DFT results

Crystal, Space group, Theory, Result
Y3AsTe2, C2/m, r²SCAN+rVV10, number of electrons in occupied 4d states per Y atom 2.1; number of electrons in occupied 4s states per As atom 1.5; As 4s-band center vs. E_F (occupied states) -11.57 eV; number of electrons in occupied 4p states per As atom 3.9; As 4p-band center vs. E_F (occupied states) -3.49 eV; number of electrons in occupied 5s states per Te atom 1.6
Ti2IrCu, P4/mmm, DFT (r2SCAN), number of electrons in occupied 3d states per Ti atom 2.9; Ti 3d-band center vs. E_F (occupied states) -2.33 eV; number of electrons in occupied 5d states per Ir atom 7.9; Ir 5d-band center vs. E_F (occupied states) -3.83 eV; number of electrons in occupied 3d states per Cu atom 9.7; Cu 3d-band center vs. E_F (occupied states) -3.34 eV